Simulation summary

cubic MgPdBe₄ (No. 216) / r2SCAN / shear modulus 128 GPa / Young's modulus 289 GPa
rhombohedral CuNbF₆ (No. 148) / r²SCAN+rVV10 / formation energy -2.84 eV per atom